With DFT (r2SCAN), we obtain for AgCu5(0 1 0) (space group No. 65) (slab thickness = 16.4 Å) a mean distance to the nearest neighbour of 2.558 Å, a distance between the film's outermost nuclei of 14.65 Å and a shortest distance between two atoms of 2.507 Å.
With DFT (r2SCAN), we obtain for NbIrIn(10-10) (space group No. 189) (slab thickness = 20.0 Å) a mean distance to the nearest neighbour of 2.715 Å, a distance between the film's outermost nuclei of 18.52 Å and a shortest distance between two atoms of 2.559 Å.
Calculations on Ba2PtCu(11-20) (space group No. 160) (slab thickness = 8.9 Å) with DFT (r2SCAN) yield a mean distance to the nearest neighbour of 2.821 Å, a distance between the film's outermost nuclei of 6.759 Å and a shortest distance between two atoms of 2.498 Å.
With DFT (PBEsol), we obtain for Au6Cu3Ga2(1 0 0) (space group No. 2) (slab thickness = 9.1 Å) a mean distance to the nearest neighbour of 2.556 Å, a distance between the film's outermost nuclei of 7.432 Å and a shortest distance between two atoms of 2.465 Å.